monoclinic Ba2CuAs2 in C2/m
functional: r²SCAN+rVV10
electronic DOS at the Fermi energy: 0.012 per eV per atom

Hf5ZrAl3 in P63/mcm
functional: DFT-r2SCAN
E_form: -0.32 eV atom⁻¹

K4P2S6 in P21/c
functional: r²SCAN+rVV10
electron band mass: 1.80 m_e

CaPtGe2 in Immm
functional: DFT-r2SCAN
number of 5d electrons per platinum atom in filled states: 9.0
normalized first moment of the occupied Pt 5d projected density of states about EF: -4.02 eV
number of 4s electrons per germanium atom in filled states: 1.5
normalized first moment of the occupied Ge 4s projected density of states about EF: -8.76 eV
number of 4p electrons per germanium atom in filled states: 3.0
normalized first moment of the occupied Ge 4p projected density of states about EF: -3.30 eV

triclinic K6Be8O11 in P-1
functional: DFT-r2SCAN
density of states effective mass for electrons: 0.56 m_e
effective density of states in the conduction band at room temperature: 1.1e+19 cm^-3
spacing of the two lowest CBs: 1.51 eV
hole eff. mass: 14 m_e
hole DOS effective mass: 12 m_e
VB effective density of states at room temperature: 1.1e+21 cm^-3

orthorhombic Rh3Au2In8 in Cmmm
functional: DFT-r2SCAN
number of 4d electrons per rhodium atom in filled states: 8.5
normalized first moment of the occupied Rh 4d projected density of states about EF: -2.33 eV
number of 5d electrons per gold atom in filled states: 9.5
normalized first moment of the occupied Au 5d projected density of states about EF: -5.43 eV
number of 5s electrons per indium atom in filled states: 1.1
normalized first moment of the occupied In 5s projected density of states about EF: -6.12 eV

cubic YbZn13 in Fm-3c
functional: DFT-r2SCAN
E_form: -0.19 eV atom⁻¹

triclinic HgGeS3 in P-1
functional: r²SCAN+rVV10
me* at 7° from [1−11]: 0.48 m_e
me* at 26° from [10−1]: 0.77 m_e
me* at 12° from b: 3.1 m_e

cubic TiMnFe4 in F-43m
functional: DFT-r2SCAN
remark: metallic, and in good metals electrons carry most of the heat
Pugh ratio (K/G): 1.79
speed of sound (longitudinal): 6.20 km/s
S-wave velocity VS: 3.51 km/s
vm: 3.90 km/s
T_Debye: 495 K
theoretical minimum κL: 1.3 W/(m K)

tetragonal Y2Ir3CuGe4 in P-4m2
functional: DFT-r2SCAN
number of 4s electrons per germanium atom in filled states: 1.4
normalized first moment of the occupied Ge 4s projected density of states about EF: -9.56 eV
number of 4p electrons per germanium atom in filled states: 2.9
normalized first moment of the occupied Ge 4p projected density of states about EF: -3.99 eV

hexagonal Ti10In3Sb3 in P-62m
functional: DFT-r2SCAN
number of 5s electrons per antimony atom in filled states: 1.5
normalized first moment of the occupied Sb 5s projected density of states about EF: -10.52 eV
number of 5p electrons per antimony atom in filled states: 3.7
normalized first moment of the occupied Sb 5p projected density of states about EF: -3.93 eV

monoclinic PuCBr in C2/m
functional: r²SCAN+rVV10
net magnetization: 0.00 μ_B/atom

orthorhombic Ba4GaIr2O10 in Cmc21, 193Ir Mössbauer spectroscopy
functional: DFT-r2SCAN
mean isomer shift δ with respect to metallic iridium: -0.40 mm/s

monoclinic PbIn2NpBr8 in P2/m
functional: r²SCAN+rVV10
effective hole mass along a direction tilted 18° from the normal to the a–b plane: 0.72 m_e
hole effective mass along b: 1.6 m_e
hole mass 18° off the a-axis: 2.3 m_e

RbLiOsO4 in I-4
functional: r²SCAN shifted to the HSE06 gap
calculated absorption onset energy minus bandgap: 0.12 eV
lowest photon energy with direct absorption coefficient α_dir ≥ 10 μm⁻¹: 2.59 eV
absorption coefficient at 589 nm from direct transitions: 0.00 per μm
maximum theoretical PV efficiency for a 0.5-micrometer-thick absorber (direct absorption only): 6.8 %

Ba2LaTe3 in P-3m1
functional: r²SCAN+rVV10
σ_abs/V for a small spherical nanoparticle in water at λ = 400–700 nm: 3.4 μm²/μm³
σ_abs/V for a small spherical nanoparticle in water at λ = 700–1350 nm: 16 μm²/μm³